Calculated properties

silver orthosilicate (Ag4SiO4) in I-4m2 / r2SCAN / formation energy -1.02 eV/atom
SnPtTl2S4 in I4/mcm / HSE06 / calculated band gap 1.02 eV
Al4BeTi2Si in P4/mmm / r2SCAN / calculated band gap 0.00 eV
FeSrOSe in P63mc / r²SCAN+rVV10 / density 4.90 g/cm³ / energy above competing phases 110 meV/atom / cohesive energy 4.92 eV/atom
AuHgI3 in Cc / HSE06 / calculated band gap 2.53 eV
disilver sulfide (Ag2S) in P4212 / HSE06 / calculated band gap 0.50 eV [experiment: Ag2S (P21/c): band gap 1.1 eV (approximate)]
Fe5Si3 in Cmcm / r2SCAN / largest atomic moment 2.45 μB / magnetisation 0.00 T / size of the spin polarisation at Fermi level 0.0 % / lead of parallel spins over the best other order -8.8 meV per magnetic atom [experiment: Fe5Si3 (D8_8 (Mn5Si3 type), P63/mcm): ordered moment 1.05 μB (for Fe, 0 K, 4d site); Fe5Si3 (P63/mcm): saturation magnetisation 0.75 T]
Ti3N in P6322 / r2SCAN / calculated band gap 0.00 eV
Pb3Tl4Se3S2 in R-3m / r²SCAN+rVV10 / formation energy -0.54 eV/atom
ordered Hf0.5Ti0.5S in P-6m2 / r2SCAN / shear modulus 102 GPa / Young's modulus 251 GPa
FeMn3Ba2As4 in Pmma / r2SCAN / calculated band gap 0.09 eV
Pd2SrO4 in I41/a, double counting: following, kelvin: 600 / PBEsol+DMFT at 600 K / magnetic ions' share of the states at the poorer edge of the gap by DMFT, taken as 0 if there is no gap or a wide band sets it 0.0 %
MgCN2 in R-3m / HSE06 / calculated band gap 5.08 eV
RuThFeO6 in P21/m / r²SCAN+U / calculated least direct gap 1.23 eV
Eu4BrCl6F in Pmn21 / r²SCAN+rVV10 / density 5.41 g/cm³ / energy above competing phases 34 meV/atom / cohesive energy 4.59 eV/atom
iron(III) arsenate (FeAsO4) in Pmn21 / r²SCAN+U / calculated least direct gap 2.57 eV